Computed values

* amorphous InGaZnO4 cooled from the melt at 3 K/ps, In atom (bonded to 6 O; 3.59 Å from the defect) at an O vacancy (charge +2; the missing O was bonded to 1 In, 1 Ga and 1 Zn; nearest metals Zn at 2.2 Å, Ga at 2.5 Å, In at 2.7 Å, Ga at 3.2 Å and In at 3.4 Å): LAK on r2SCAN geometries (remark: such values missed their lab check, which had only other elements; a learned potential made the glass) QCC C_Q for In-115 161 MHz